Computed values

When Mg2NiPd (Fm-3m) is calculated with r2SCAN, the plasma frequency ωp is 6.48 eV, the rms electron group velocity at EF is 7.27 ×10⁵ m/s, the ρλ is 9.72 ×10⁻¹⁶ Ω m² and the spin polarization of the current is 33 %.